Computed values

formula, symmetry, method, Voigt–Reuss–Hill shear modulus [GPa], VRH Young's modulus [GPa], VRH Poisson's ratio, longitudinal acoustic velocity (polycrystalline average) [km/s], "speed of sound (shear waves, polycrystal) [km/s]", Debye temperature from elastic constants [K]
Cu2Zn3O5, Imm2, SevenNet-l3i5 (machine-learned potential), 17.91, 51.25, 0.431, 5.175, 1.801, 265.3